First-principles data

compound  space group  case  method  result
Mo  Im-3m  P on Mo's site at the 1/2⟨111⟩ 71° mixed dislocation, Burgers vector 1/2⟨111⟩, line along ⟨111⟩, glide plane (110), one defect per 8.1 Å of line  DFT-PBEsol  P nearest-neighbour distance in bulk 2.69 Å; Löwdin atomic charge on P (bulk) -0.19 e
Ge  Fd3̄m  Ge-site P at a perfect (undissociated) screw dislocation, Burgers vector 1/2⟨110⟩, line along ⟨110⟩, core structure: glide set, reconstructed with a double period, one defect per 16.1 Å of line  DFT-r2SCAN  shortest interatomic distance to P at the core in charge state +1 2.38 Å; Löwdin charge on P at the dislocation core in charge state +1 0.07 e; distance of the lowest-energy site from the dislocation core centre, charge state +1 4.3 Å; percentage excess in Voronoi volume, in the pristine core, at its preferred site in charge state +1 -3.3 %
SiC  P6₃mc  phosphorus replacing silicon at the carbon-core 90° Shockley partial basal dislocation, 4H polytype, Burgers vector 1/3⟨1-100⟩, line along ⟨11-20⟩, glide plane (0001), core structure: glide set, with the double-period reconstruction, one defect per 12.3 Å of line  DFT-r2SCAN  shortest interatomic distance from P in the bulk crystal (charge state +1) 1.82 Å; Löwdin charge of P in the bulk, charge state +1 1.30 e